reaction AsF$_{3}$⁺(g) → AsF$_{2}$(g) + F⁺(g)
functional: ωB97M-V//ωB97X-D3(BJ)
remark: not checked against measurements
dissociation energy at 0 K: 10.07 eV

gaseous SiH2I2
functional: PBE0-D3(BJ)
Si-I distance: 2.43 Å
Si-H distance: 1.48 Å

aqueous Si-Ge oxidation by CH3CO3H (SiGe cluster model: SiH(GeH$_{3}$)F-GeH$_{3}$), 3 further explicit waters, etchant at 1 mol/L, multistep oxidation
functional: PBE0-D3(BJ)/SMD//B3LYP-D4
remark: this method missed its lab check; the change with temperature is unreliable; ωB97M-V's barriers for Ge and SiGe are far above those from measured etch rates
log10 of the Eyring rate per bond in s⁻¹ (80 °C, 1 mol/L of etchant): 1.9

a free-standing (001) film of 2 cation layers cut from polar orthorhombic (Pca21) HfO2, polar axis c, 1×2 cell, with 1 × (O²⁻ added on the positive face and O²⁻ taken off on the negative face) per 52 Å² cell, faces named by its polarization as cut
functional: HSE06 on r2SCAN+rVV10 geometries
remark: not checked against measurements
energy of the crystal that it was cut from relative to the bulk monoclinic (P21/c) phase: 72.4 meV per cation

the aqueous cleavage of the Ge-F bond of Ge(OH)3-F by water, 3 further explicit waters, in pure water, associative path
functional: DLPNO-CCSD(T)/CBS//B3LYP-D4 plus ωB97M-V/SMD solvation
remark: this method missed its lab check
Gibbs energy of the reactant complex relative to the separated reactants (25 °C): 11.7 kJ/mol
Gibbs energy of the first transition state relative to the separated reactants (Ge-O forms, 25 °C): 22.3 kJ/mol
Gibbs energy of the first intermediate relative to the separated reactants (adduct, 25 °C): 13.7 kJ/mol
Gibbs energy of the second intermediate relative to the separated reactants (adduct, 25 °C): 35.9 kJ/mol
Gibbs energy of the third transition state relative to the separated reactants (Ge-F breaks, 25 °C): 49.2 kJ/mol
Gibbs energy of the product complex relative to the separated reactants (25 °C): 22.9 kJ/mol

gas-phase electron-impact dissociative ionization e + SiOBr → SiBr⁺ + O + 2e
functional: ωB97M-V//ωB97X-D3(BJ)
remark: not checked against measurements
thermochemical threshold energy at 0 K: 12.67 eV

reaction of H$_{2}$SO$_{4}$ with In(OH)$_{2}$(H$_{2}$O)–AsH$_{2}$ (model compound for InAs) that cleaves the In–As linkage in aqueous solution, 3 further explicit waters, etchant at 1 mol/L, its parts already together, a path on which the metal first binds the new group
functional: LC-ωPBE-D3(BJ)/SMD//B3LYP-D4
remark: this method missed its lab check; the change with temperature is unreliable; the metal has fewer neighbors than in many solids, so may react far more easily than its film; the metal may hold too few waters; ωB97M-V's barriers on metals are below measured ones
log10 of the Eyring rate per bond in s⁻¹ (80 °C, 1 mol/L of preassociated etchant): 1.6
log10 of the Eyring rate per bond in s⁻¹ (160 °C, 1 mol/L of preassociated etchant): 3.6

Ni$_{2}$SrAs$_{2}$ in I4/mmm, No. 139, r2SCAN structure
functional: r2SCAN + spin-orbit coupling
mean Fermi velocity: 4.87 ×10⁵ m/s

Ru at an Ti site in a-Ti$_{47}$N$_{33}$O$_{20}$, mean over sites
functional: RPBE on r2SCAN geometries
remark: not checked against measurements; a learned potential made the glass
substitution energy (against bulk Ru and bulk Ti): 2.92 eV

amorphous InGaO_x (In/Ga = 1/5), Ga atom (neighbours O at 1.81, 1.84, 2.01 and 2.04 Å; nearest metal Ga at 2.82 Å; 3.49 Å from the defect) at an O vacancy (charge +1; the missing O was bonded to 3 Ga; nearest metals Ga at 1.5 Å, Ga at 1.9 Å, Ga at 2.1 Å, Ga at 3.2 Å and Ga at 3.5 Å)
functional: LAK on r2SCAN geometries
remark: not checked against measurements; a learned potential made the glass; the isotropic part lacks core polarization; this form is never the stable one in HSE06
isotropic ⁶⁹Ga hyperfine coupling: 95.0 MHz
principal ⁶⁹Ga hyperfine value (smallest in size): 89.0 MHz
principal ⁶⁹Ga hyperfine value (middle in size): 89.0 MHz
principal ⁶⁹Ga hyperfine value (largest in size): 107 MHz

gaseous SiMe3(OAc)⁺, doublet, cation of: (acetato)trimethylsilane
functional: ωB97X-D3(BJ)
smallest C-Si-O angle: 80 degrees
largest C-Si-O angle: 152 degrees
O-Si-O angle: 72 degrees

amorphous organosilicate dielectric (SiCOH) averaging 0.33 methyl groups per silicon atom (simulated as Si$_{30}$C$_{10}$O$_{55}$H$_{30}$), reaction Si-CH3 + HF → Si-F + CH4 of one molecule with one Si-CH3 bond, at one 1.83 Å bond picked as typical, with the attacked Si bonded to 3 O and 1 C, and the leaving C to 3 H and 1 Si at angles of 110°, 110° and 112° to the bond
functional: PBE0-D3(BJ) on r2SCAN+rVV10 geometries
remark: barely checked against measurements; the glass is a bond-switching model; probably about 0.2 eV too low, to judge by coupled cluster on molecules
transition-state energy (relative to the free gas and the empty glass): 1.55 eV
activation barrier (from the molecule's lowest state beside the bond): 1.97 eV

amorphous SiO$_{2}$ with a surface OH density of 4.1 nm⁻², band of the N-C stretch of CH3 bonded to N (mixed with the C-C stretch of CH3 bonded to C; the lower in wavenumber of 2 such; 2 modes per cell) at the reacting site before the step O-H* + O-Hf(NEtMe)3* → (O)2Hf(NEtMe)2* + HNEtMe (earlier: Hf(NEtMe)4 binds at O-H and loses NEtMe as HNEtMe), 1.5 nm² cell
functional: rev-vdW-DF2
remark: not checked against measurements; one small patch, and a learned potential made the glass
infrared intensity (per cell, field normal to the surface): 33 km/mol

adsorbate-free Ge(001)-(2×1), neutral B atom on Ge's site, 1.28 nm² cell
functional: HSE06-D3(BJ)//r2SCAN+rVV10
remark: r2SCAN+rVV10 missed its lab check; includes a rearrangement of the surface
segregation energy from the ninth atomic layer to the second atomic layer (negative if favourable): -0.02 eV

dissociation of SiClN(C(CH$_{3}$)(NCH(CH$_{3}$)$_{2}$))(CH(CH$_{3}$)$_{2}$)* into SiN(C(CH$_{3}$)(NCH(CH$_{3}$)$_{2}$))(CH(CH$_{3}$)$_{2}$)* and Cl* on the Si-terminated NiSi$_{2}$(111) surface
functional: r2SCAN+rVV10//rev-vdW-DF2
remark: not checked against measurements
reaction energy (each species adsorbed separately): -0.30 eV

gas-phase dissociative ionization e⁻ + TaCl4(SMe) → TaCl4 + SMe⁺ + 2 e⁻
functional: B2GP-PLYP-D3(BJ)//ωB97X-D3(BJ)
remark: not checked against measurements
thermochemical threshold energy at 0 K: 12.06 eV